Computed values

[revTPSS] tetragonal Ni12AlGaSi2 (I4/mmm): energy of mixing from Ni6GaSi and Ni6AlSi in the P4/mmm structure = 1.032 meV/atom